Simulation summary

With AM05, we obtain for Ba1 Ca4 Cd1 (P4/mmm, No. 123) (-1.5% biaxial strain in the (001) plane) a lowest Γ-point phonon frequency excluding acoustic modes (imaginary reported as negative) of 40.56 cm-1. With DFT (r2SCAN), we obtain for Ag1 Cu1 Hg1 Si1 Te4 (I4̄, No. 82) a lowest Γ-point phonon frequency excluding acoustic modes (imaginary reported as negative) of 27.41 cm-1. With DFT-PBEsol, we obtain for In1 O2 Sc1 (P6₃/mmc, No. 194) a lowest Γ-point phonon frequency excluding acoustic modes (imaginary reported as negative) of -60.22 cm-1. Calculations on In2AlP2As (Cm) (at 2 GPa) with SevenNet-0+D3(BJ) (machine-learned potential) yield a lowest Γ-point phonon frequency excluding acoustic modes (imaginary reported as negative) of 41.28 cm-1. With DFT-PBEsol, we obtain for LaNiIn2Si (Imm2) a lowest Γ-point phonon frequency excluding acoustic modes (imaginary reported as negative) of 20.80 cm-1. Calculations on Hg5 S1 Se1 Te3 (R3m, No. 160) (-1% uniaxial strain along [0001]) with SOGGA yield a lowest Γ-point phonon frequency excluding acoustic modes (imaginary reported as negative) of 14.17 cm-1. Calculations on Ag1 Ga1 Sc2 (Fm3̄m, No. 225) with hybrid DFT (HSE06) yield a lowest Γ-point phonon frequency excluding acoustic modes (imaginary reported as negative) of 90.73 cm-1. Calculations on Ge5 S4 Se2 Sn1 (P3̄m1, No. 164) with PET-OMAD-S (machine-learned potential) yield a lowest Γ-point phonon frequency excluding acoustic modes (imaginary reported as negative) of -77.47 cm-1. Calculations on Br3 Cl1 Rb4 (Pm3̄m, No. 221) (-1.2% uniaxial strain along [110]) with DFT (r2SCAN) yield a lowest Γ-point phonon frequency excluding acoustic modes (imaginary reported as negative) of 31.50 cm-1. Calculations on Cd1 S5 Zn4 (R3m, No. 160) with DFT (r2SCAN) yield a lowest Γ-point phonon frequency excluding acoustic modes (imaginary reported as negative) of 38.30 cm-1, a direction-averaged lattice contribution to the thermal conductivity at room temperature of 11.17 W/(m K), a κL perpendicular to c at room temperature of 12.69 W/(m K), a κL,c(300 K) of 8.123 W/(m K) and an orientation-averaged phonon thermal conductivity at room temperature for isotopically pure material of 11.72 W/(m K). Calculations on Cd1 Pb2 Se4 Sn1 (P2/m, No. 10) with DFT (LDA) yield a lowest Γ-point phonon frequency excluding acoustic modes (imaginary reported as negative) of 36.03 cm-1. Calculations on C2 Si1 Ti1 (P4̄m2, No. 115) (+2% uniaxial strain along [001], other dimensions held) with MACE-MPA-0 (machine-learned potential) yield a lowest Γ-point phonon frequency excluding acoustic modes (imaginary reported as negative) of 115.2 cm-1.